DFT results

Within transition-state theory with Eckart tunneling on ωB97M-V//ωB97X-D3(BJ), the gas-phase oxidative addition of HF to PtCl2(CO) to form PtHCl2F(CO) (remark: this method missed its lab check on rates; may be far slower at low pressure) is found to have a log10 of the reaction probability per collision (100 °C, high-pressure limit) of -19.8, a log10 of the reaction probability per collision (200 °C, high-pressure limit) of -16.5, a log10 of the reaction probability per collision (300 °C, high-pressure limit) of -14.2 and a log10 of the reaction probability per collision (400 °C, high-pressure limit) of -12.6.
Within transition-state theory with Eckart tunneling on ωB97M-V//ωB97X-D3(BJ), the vapor-phase exchange reaction [Rh(acac)(cod)] + SiH2I2 → [Rh(cod)I] + SiH2IOC(CH3)(CHC(CH3)(O)) (acac: acetylacetonate, cod: 1,5-cyclooctadiene) (remark: not checked against measurements) is found to have a log10 of the reaction probability per collision (100 °C, high-pressure limit) of -12.6, a log10 of the reaction probability per collision (200 °C, high-pressure limit) of -11.5, a log10 of the reaction probability per collision (300 °C, high-pressure limit) of -10.8 and a log10 of the reaction probability per collision (400 °C, high-pressure limit) of -10.3.
Within transition-state theory with Eckart tunneling on ωB97M-V//ωB97X-D3(BJ), the ligand redistribution WBr5(g) + SiH2Cl2(g) → WHBr4(g) + SiHBrCl2(g) (remark: not checked against measurements; strong spin-orbit coupling is left out) is found to have a log10 of the reaction probability per collision (100 °C, high-pressure limit) of -13.8, a log10 of the reaction probability per collision (200 °C, high-pressure limit) of -12.3, a log10 of the reaction probability per collision (300 °C, high-pressure limit) of -11.2 and a log10 of the reaction probability per collision (400 °C, high-pressure limit) of -10.5.
Within transition-state theory with Eckart tunneling on ωB97M-V//ωB97X-D3(BJ), the ligand redistribution Si(CH3)(OCH3)3(g) + Al(CH3)3(g) → Si(CH3)2(OCH3)2(g) + Al(CH3O)(CH3)2(g) (remark: not checked against measurements) is found to have a log10 of the reaction probability per collision (100 °C, high-pressure limit) of -12.2, a log10 of the reaction probability per collision (200 °C, high-pressure limit) of -11.2, a log10 of the reaction probability per collision (300 °C, high-pressure limit) of -10.5 and a log10 of the reaction probability per collision (400 °C, high-pressure limit) of -9.9.
Within transition-state theory with Eckart tunneling on ωB97M-V//ωB97X-D3(BJ), the ligand redistribution SiHBr3(g) + SiH4(g) → SiH2Br2(g) + SiH3Br(g) (remark: not checked against measurements) is found to have a log10 of the reaction probability per collision (100 °C, high-pressure limit) of -29.7, a log10 of the reaction probability per collision (200 °C, high-pressure limit) of -24.2, a log10 of the reaction probability per collision (300 °C, high-pressure limit) of -20.6 and a log10 of the reaction probability per collision (400 °C, high-pressure limit) of -18.0.
Within transition-state theory with Eckart tunneling on ωB97M-V//ωB97X-D3(BJ), the gas-phase protolysis SiH2I2 + CH3CH(CH3)OH → SiH2IOCH(CH3)2 + HI (remark: this method missed its lab check on rates) is found to have a log10 of the reaction probability per collision (100 °C, high-pressure limit) of -8.3, a log10 of the reaction probability per collision (200 °C, high-pressure limit) of -7.9, a log10 of the reaction probability per collision (300 °C, high-pressure limit) of -7.6 and a log10 of the reaction probability per collision (400 °C, high-pressure limit) of -7.4.
Within transition-state theory with Eckart tunneling on ωB97M-V//ωB97X-D3(BJ), the gas-phase protolysis SiH2(N(CH3)2)(OH) + H2O → SiH(N(CH3)2)(OH)2 + H2 (remark: this method missed its lab check on rates) is found to have a log10 of the reaction probability per collision (100 °C, high-pressure limit) of -21.3, a log10 of the reaction probability per collision (200 °C, high-pressure limit) of -18.0, a log10 of the reaction probability per collision (300 °C, high-pressure limit) of -15.8 and a log10 of the reaction probability per collision (400 °C, high-pressure limit) of -14.2.
the insertion channel of the gas-phase GeH2 + SiH(CH3)3 reaction leading to CH3Si(CH3)2GeH3 was studied in transition-state theory with Eckart tunneling on ωB97M-V//ωB97X-D3(BJ) (remark: this method missed its lab check on rates; a lower saddle may exist; overstated, as the saddle lies below the reactants; may be far slower at low pressure), where its log10 of the reaction probability per collision (100 °C, high-pressure limit) equals -0.9, its log10 of the reaction probability per collision (200 °C, high-pressure limit) equals -1.5, its log10 of the reaction probability per collision (300 °C, high-pressure limit) equals -1.9 and its log10 of the reaction probability per collision (400 °C, high-pressure limit) equals -2.2.
Within transition-state theory with Eckart tunneling on ωB97M-V//ωB97X-D3(BJ), the gas-phase protolysis In(CH3)3 + CH3SH → In(CH3S)(CH3)2 + CH4 (remark: this method missed its lab check on rates) is found to have a log10 of the reaction probability per collision (100 °C, high-pressure limit) of -11.3, a log10 of the reaction probability per collision (200 °C, high-pressure limit) of -10.1, a log10 of the reaction probability per collision (300 °C, high-pressure limit) of -9.3 and a log10 of the reaction probability per collision (400 °C, high-pressure limit) of -8.7.
Within transition-state theory with Eckart tunneling on ωB97M-V//ωB97X-D3(BJ), the ligand redistribution ScCl3(g) + SiF4(g) → ScCl2F(g) + SiClF3(g) (remark: not checked against measurements; part of the path wasn't followed, so the barrier may be higher) is found to have a log10 of the reaction probability per collision (100 °C, high-pressure limit) of -5.5, a log10 of the reaction probability per collision (200 °C, high-pressure limit) of -5.3, a log10 of the reaction probability per collision (300 °C, high-pressure limit) of -5.2 and a log10 of the reaction probability per collision (400 °C, high-pressure limit) of -5.1.
Within transition-state theory with Eckart tunneling on ωB97M-V//ωB97X-D3(BJ), the gas-phase reaction Ta(OH)3Br2 + H2O → Ta(OH)4Br + HBr (remark: this method missed its lab check on rates; overstated, as the saddle lies below the reactants) is found to have a log10 of the reaction probability per collision (100 °C, high-pressure limit) of -3.4, a log10 of the reaction probability per collision (200 °C, high-pressure limit) of -3.8, a log10 of the reaction probability per collision (300 °C, high-pressure limit) of -4.0 and a log10 of the reaction probability per collision (400 °C, high-pressure limit) of -4.2.
the gas-phase reaction WCl6 + HBr → WBrCl5 + HCl was studied in transition-state theory with Eckart tunneling on ωB97M-V//ωB97X-D3(BJ) (remark: this method missed its lab check on rates), where its log10 of the reaction probability per collision (100 °C, high-pressure limit) equals -19.0, its log10 of the reaction probability per collision (200 °C, high-pressure limit) equals -15.6, its log10 of the reaction probability per collision (300 °C, high-pressure limit) equals -13.3 and its log10 of the reaction probability per collision (400 °C, high-pressure limit) equals -11.7.
the gas-phase reaction Al(CH3)Cl2 + HCl → AlCl3 + CH4 was studied in transition-state theory with Eckart tunneling on ωB97M-V//ωB97X-D3(BJ) (remark: this method missed its lab check on rates), where its log10 of the reaction probability per collision (100 °C, high-pressure limit) equals -6.6, its log10 of the reaction probability per collision (200 °C, high-pressure limit) equals -6.1, its log10 of the reaction probability per collision (300 °C, high-pressure limit) equals -5.8 and its log10 of the reaction probability per collision (400 °C, high-pressure limit) equals -5.5.
Within transition-state theory with Eckart tunneling on ωB97M-V//ωB97X-D3(BJ), the gas-phase ligand exchange VOCl3 + Al(N(CH3)2)3 → VO(N(CH3)2)Cl2 + Al(N(CH3)2)2Cl (remark: not checked against measurements; one step's saddle wasn't found in DFT; overstated, as the saddle lies below the reactants) is found to have a log10 of the reaction probability per collision (100 °C, high-pressure limit) of -1.5, a log10 of the reaction probability per collision (200 °C, high-pressure limit) of -2.7, a log10 of the reaction probability per collision (300 °C, high-pressure limit) of -3.5 and a log10 of the reaction probability per collision (400 °C, high-pressure limit) of -4.0.
Within transition-state theory with Eckart tunneling on ωB97M-V//ωB97X-D3(BJ), the gas-phase ligand exchange SnH2(CH3)2 + AlH3 → SnH3(CH3) + AlH2(CH3) (remark: not checked against measurements) is found to have a log10 of the reaction probability per collision (100 °C, high-pressure limit) of -9.9, a log10 of the reaction probability per collision (200 °C, high-pressure limit) of -8.7, a log10 of the reaction probability per collision (300 °C, high-pressure limit) of -8.0 and a log10 of the reaction probability per collision (400 °C, high-pressure limit) of -7.5.
the gas-phase abstraction Cu(dmap)2 + OH → Cu(CH3N(CH3)CH2C(CH3)O)(dmap) + H2O (dmap: 1-dimethylamino-2-propoxide) was studied in transition-state theory with Eckart tunneling on ωB97M-V//ωB97X-D3(BJ) (remark: not checked against measurements; spin-contaminated; overstated, as the saddle lies below the reactants), where its log10 of the reaction probability per collision (100 °C, high-pressure limit) equals -0.4, its log10 of the reaction probability per collision (200 °C, high-pressure limit) equals -1.2, its log10 of the reaction probability per collision (300 °C, high-pressure limit) equals -1.8 and its log10 of the reaction probability per collision (400 °C, high-pressure limit) equals -2.1.
the abstraction reaction Cu(iPr-amd) + NH2 -> Cu(CH3CH(CH3)NC(CH2)NCH(CH3)CH3) + NH3 (gas phase) (iPr-amd: N,N'-diisopropylacetamidinate) was studied in transition-state theory with Eckart tunneling on ωB97M-V//ωB97X-D3(BJ) (remark: not checked against measurements; overstated, as the saddle lies below the reactants; the pair may be trapped as a complex), where its log10 of the reaction probability per collision (100 °C, high-pressure limit) equals -5.7, its log10 of the reaction probability per collision (200 °C, high-pressure limit) equals -5.7, its log10 of the reaction probability per collision (300 °C, high-pressure limit) equals -5.7 and its log10 of the reaction probability per collision (400 °C, high-pressure limit) equals -5.6.
the gas-phase silylation WO2Cl2 + Si2Cl6 → WO2(SiCl3)Cl + SiCl4 was studied in transition-state theory with Eckart tunneling on ωB97M-V//ωB97X-D3(BJ) (remark: not checked against measurements), where its log10 of the reaction probability per collision (100 °C, high-pressure limit) equals -39.2, its log10 of the reaction probability per collision (200 °C, high-pressure limit) equals -32.3, its log10 of the reaction probability per collision (300 °C, high-pressure limit) equals -27.8 and its log10 of the reaction probability per collision (400 °C, high-pressure limit) equals -24.6.
Within transition-state theory with Eckart tunneling on ωB97M-V//ωB97X-D3(BJ), the gas-phase reaction Rh(Me-amd)(CO)2 + NH2 → Rh(CH3NC(CH2)NCH3)(CO)2 + NH3 (Me-amd: N,N'-dimethylacetamidinate) (remark: not checked against measurements) is found to have a log10 of the reaction probability per collision (100 °C, high-pressure limit) of -7.9, a log10 of the reaction probability per collision (200 °C, high-pressure limit) of -7.3, a log10 of the reaction probability per collision (300 °C, high-pressure limit) of -6.8 and a log10 of the reaction probability per collision (400 °C, high-pressure limit) of -6.4.
the gas-phase abstraction Ir(cod)Cp + OH → Ir(cyclo[CH2CH2CHCHCH2CHCHCH])Cp + H2O (cod: 1,5-cyclooctadiene) was studied in transition-state theory with Eckart tunneling on ωB97M-V//ωB97X-D3(BJ) (remark: not checked against measurements; overstated, as the saddle lies below the reactants), where its log10 of the reaction probability per collision (100 °C, high-pressure limit) equals -1.9, its log10 of the reaction probability per collision (200 °C, high-pressure limit) equals -2.4, its log10 of the reaction probability per collision (300 °C, high-pressure limit) equals -2.7 and its log10 of the reaction probability per collision (400 °C, high-pressure limit) equals -2.9.
the gas-phase ligand exchange Ta(CH3O)5 + Si2H6 → TaH(CH3O)4 + CH3OSiH2SiH3 was studied in transition-state theory with Eckart tunneling on ωB97M-V//ωB97X-D3(BJ) (remark: not checked against measurements), where its log10 of the reaction probability per collision (100 °C, high-pressure limit) equals -10.3, its log10 of the reaction probability per collision (200 °C, high-pressure limit) equals -9.5, its log10 of the reaction probability per collision (300 °C, high-pressure limit) equals -8.9 and its log10 of the reaction probability per collision (400 °C, high-pressure limit) equals -8.5.
the protonolysis channel of the gas-phase NbBr5 + (CH3)2NNH2 reaction leading to Nb(CH3N(CH3)NH)Br4 + HBr was studied in transition-state theory with Eckart tunneling on ωB97M-V//ωB97X-D3(BJ) (remark: this method missed its lab check on rates; overstated, as the saddle lies below the reactants), where its log10 of the reaction probability per collision (100 °C, high-pressure limit) equals -4.3, its log10 of the reaction probability per collision (200 °C, high-pressure limit) equals -4.7, its log10 of the reaction probability per collision (300 °C, high-pressure limit) equals -5.0 and its log10 of the reaction probability per collision (400 °C, high-pressure limit) equals -5.1.
Within transition-state theory with Eckart tunneling on ωB97M-V//ωB97X-D3(BJ), the gas-phase silylation NiCp(NO) + SiH4 → Ni(SiH3)(NO) + CpH (remark: not checked against measurements; spin-contaminated) is found to have a log10 of the reaction probability per collision (100 °C, high-pressure limit) of -24.9, a log10 of the reaction probability per collision (200 °C, high-pressure limit) of -20.1, a log10 of the reaction probability per collision (300 °C, high-pressure limit) of -16.9 and a log10 of the reaction probability per collision (400 °C, high-pressure limit) of -14.7.
the gas-phase reaction Hf(CH3O)(MeCp)2(CH3) + cyclo[CH2SiH2CH2SiH2] → Hf(CH2SiH2CH2SiH2(cyclo[CHCHCHCHC(CH3)]))(CH3O)(MeCp)(CH3) (second reactant: a molecular model of a carbosilane ring of two Si; surface modeled: a low-k organosilicate) was studied in transition-state theory with Eckart tunneling on ωB97M-V//ωB97X-D3(BJ) (remark: not checked against measurements; another of the model's groups binds in the highest saddle, which may lie too low), where its log10 of the reaction probability per collision (100 °C, high-pressure limit) equals -35.3, its log10 of the reaction probability per collision (200 °C, high-pressure limit) equals -29.3, its log10 of the reaction probability per collision (300 °C, high-pressure limit) equals -25.3 and its log10 of the reaction probability per collision (400 °C, high-pressure limit) equals -22.5.